## MoSiC2 (space group P3m1)
MACE-MPA-0 (machine-learned potential) results
softest optical mode frequency at q = 0 (negative if unstable): -96.01 cm^-1

## Y3Sc2GaN6 (space group P4/mmm)
HSE12 results
softest optical mode frequency at q = 0 (negative if unstable): -265.6 cm^-1

## Li2ZnSnSe2Te2 (space group C2), fixed Li2CdSnSe2Te2 cell
PBEsol results
softest optical mode frequency at q = 0 (negative if unstable): 55.04 cm^-1

## Ga8PAs5Sb2 (space group R3m)
r2SCAN results
softest optical mode frequency at q = 0 (negative if unstable): 30.34 cm^-1
average lattice thermal conductivity at 300 K: 20.14 W/(m·K)
κph(300 K) perpendicular to the c axis: 23.41 W/(m·K)
c-axis component of the lattice thermal conductivity tensor at 300 K: 13.61 W/(m·K)
directionally averaged lattice thermal conductivity at 300 K without isotope scattering: 20.57 W/(m·K)

## SrSnF6 (space group R-3)
r2SCAN results
softest optical mode frequency at q = 0 (negative if unstable): 34.10 cm^-1
one-third of the trace of the high-frequency dielectric tensor: 1.812
static refractive index n(0) averaged over directions: 1.346
optical anisotropy Δn (ne − no): 0.002

## RbLi2SbBr6 (space group R-3), (0001) biaxial strain, ε∥ = +1.6%, ε⊥ = 0
HSE06 results
softest optical mode frequency at q = 0 (negative if unstable): 35.11 cm^-1

## PbSnSSe (space group R3m), external pressure of 1.5 GPa
PBEsol results
softest optical mode frequency at q = 0 (negative if unstable): 45.15 cm^-1

## CdGe4Te5 (space group I4/mmm)
r2SCAN results
softest optical mode frequency at q = 0 (negative if unstable): -106.2 cm^-1

## Mg3Y6Cu2Ni (space group Cmmm), under biaxial strain of -0.5% in the (010) plane
r2SCAN results
softest optical mode frequency at q = 0 (negative if unstable): 65.75 cm^-1

## LuCuO2 (space group P63/mmc)
SevenNet-l3i5 (machine-learned potential) results
softest optical mode frequency at q = 0 (negative if unstable): 27.53 cm^-1

## TaRu7 (space group P-6m2)
SevenNet-0 (machine-learned potential) results
softest optical mode frequency at q = 0 (negative if unstable): 21.73 cm^-1

## KInCl3 (space group R3), under biaxial strain of +1% in the (0001) plane
r2SCAN results
softest optical mode frequency at q = 0 (negative if unstable): 49.85 cm^-1
one-third of the trace of the high-frequency dielectric tensor: 3.109
static refractive index n(0) averaged over directions: 1.763

## Ga3AlN3As (space group P3m1)
r2SCAN results
softest optical mode frequency at q = 0 (negative if unstable): 64.18 cm^-1

## Pt2Mo-type MoNi2
PET-OMAD-S (machine-learned potential) results
softest optical mode frequency at q = 0 (negative if unstable): 164.6 cm^-1

## Co2PtNiAlSi (space group I212121), under biaxial strain of -1.5% in the (100) plane
r2SCAN results
softest optical mode frequency at q = 0 (negative if unstable): 93.58 cm^-1

## Fe2NiPd (space group Cmmm), on the lattice of Fe2PtPd
PBEsol results
softest optical mode frequency at q = 0 (negative if unstable): 97.92 cm^-1

## Fe5Ga (space group C2/m), +2.4% uniaxial strain along [010]
PET-OMat-S (machine-learned potential) results
softest optical mode frequency at q = 0 (negative if unstable): 118.0 cm^-1

## rhombohedral Sb2Te3 (space group R-3m), -0.8% uniaxial strain along [1-100]
MACE-MPA-0+D3(BJ) (machine-learned potential) results
softest optical mode frequency at q = 0 (negative if unstable): 55.58 cm^-1

## NaCdBi (space group F-43m)
PBEsol results
softest optical mode frequency at q = 0 (negative if unstable): 94.93 cm^-1

## Sn2PbGeSe2Te2 (space group Pm)
rVV10 results
softest optical mode frequency at q = 0 (negative if unstable): 17.81 cm^-1

## Ta4FeCo (space group I422)
EAM (force field) results
softest optical mode frequency at q = 0 (negative if unstable): 70.99 cm^-1

## β-molybdenum monoboride (space group Cmcm), under biaxial strain of +2.4% in the (100) plane
HSE06 results
softest optical mode frequency at q = 0 (negative if unstable): 187.6 cm^-1

## CsLiPtF6 (space group P312)
r2SCAN results
softest optical mode frequency at q = 0 (negative if unstable): 45.90 cm^-1

## Rh3Zn2Sb (space group P-3m1), uniaxially strained by +1% along [11-20]
PBEsol results
softest optical mode frequency at q = 0 (negative if unstable): 104.7 cm^-1

## CaBi2O6 (space group P-31m), +1% biaxial strain in the (0001) plane, other dimensions held
HSE06 results
softest optical mode frequency at q = 0 (negative if unstable): 81.78 cm^-1

## SrCaNI (space group P-3m1)
PBEsol results
softest optical mode frequency at q = 0 (negative if unstable): 49.03 cm^-1
average lattice thermal conductivity at 300 K: 2.840 W/(m·K)
κph(300 K) perpendicular to the c axis: 3.453 W/(m·K)
c-axis component of the lattice thermal conductivity tensor at 300 K: 1.615 W/(m·K)
directionally averaged lattice thermal conductivity at 300 K without isotope scattering: 2.845 W/(m·K)
one-third of the trace of the high-frequency dielectric tensor: 5.824

## CdZn3Se2Te2 (space group R3m), uniaxially strained by +1.5% along [11-20]
HSE06 results
softest optical mode frequency at q = 0 (negative if unstable): 30.44 cm^-1

## Cd3HgSeTe3 (space group R3m)
PET-OMAD-S (machine-learned potential) results
softest optical mode frequency at q = 0 (negative if unstable): 19.35 cm^-1
average lattice thermal conductivity at 300 K: 1.140 W/(m·K)
κph(300 K) perpendicular to the c axis: 1.327 W/(m·K)
c-axis component of the lattice thermal conductivity tensor at 300 K: 0.766 W/(m·K)
directionally averaged lattice thermal conductivity at 300 K without isotope scattering: 1.147 W/(m·K)

## NbIr5Al4 (space group P4/mmm)
PET-OMAD-S (machine-learned potential) results
softest optical mode frequency at q = 0 (negative if unstable): 59.30 cm^-1

## InZn3GaSe6 (space group R3m)
rVV10 results
softest optical mode frequency at q = 0 (negative if unstable): 22.32 cm^-1

## Ba4BiAsO8 (space group Cmmm), uniaxially strained by -1.5% along [100]
HSE06 results
softest optical mode frequency at q = 0 (negative if unstable): -41.23 cm^-1

## Zr3Zn2In (space group P4/mmm)
PBEsol results
softest optical mode frequency at q = 0 (negative if unstable): 77.00 cm^-1